We ran PBEsol on the band of the bend of OH bonded to Si (mixed with the Si-O stretch of OH bonded to Si; motion of the slab's own bonds; one mode per cell) at the reacting site before the step O-H* + SiH2I2 → O-SiH2I* + HI on α-cristobalite SiO2(101) with 4.9 single silanols per nm² (1.6 nm² cell) (remark: not checked against measurements) and found that its infrared intensity (per cell, field normal to the surface) is 11 km/mol.